First-principles data

compound & symmetry & method & remark & result \\
\hline
MgCd$_{3}$Zn$_{3}$S$_{7}$ & R3m & r2SCAN & - & hole mass (harmonic mean over directions) 0.510 m_e \\
TlHSe & P-1 & r²SCAN+D3(BJ)+SOC & - & hole mass (harmonic mean over directions) 1.218 m_e \\
Pb3ZnS2Se2 & R3m & TASK & - & hole mass (harmonic mean over directions) 0.514 m_e \\
Sr$_{3}$Be$_{3}$SbAs$_{2}$H$_{3}$ & R3 & PBEsol+D3(BJ) & - & hole mass (harmonic mean over directions) 0.940 m_e \\
Mg6SSe5 & C2/m & PBEsol & - & hole mass (harmonic mean over directions) 0.368 m_e; shear modulus (Hill average) 45.70 GPa; Young's modulus (Hill average) 111.6 GPa; Poisson's ratio (Hill average) 0.221; longitudinal speed of sound in a polycrystal 5.638 km/s \\
Hg$_{3}$Mg$_{5}$S$_{5}$Se$_{3}$ & P3m1 & PBEsol & doubtful: the gap is so narrow that the bands may be inverted & hole mass (harmonic mean over directions) 0.234 m_e \\
La4Y2O9 & P3m1 & r2SCAN & doubtful & hole mass (harmonic mean over directions) 5.110 m_e \\
K2HfH6 & P-62m & r2SCAN & - & hole mass (harmonic mean over directions) 2.469 m_e \\
Ca$_{3}$PI$_{3}$ & Pmm2 & r2SCAN & - & hole mass (harmonic mean over directions) 1.308 m_e \\
InAl$_{2}$NP$_{2}$ & Imm2 & MVS & doubtful & hole mass (harmonic mean over directions) 0.553 m_e \\
ScInN$_{2}$ & Pmn2$_{1}$ & r2SCAN & - & hole mass (harmonic mean over directions) 1.083 m_e \\
CuAlSnTe$_{4}$ & I-4 & r2SCAN & - & hole mass (harmonic mean over directions) 0.285 m_e \\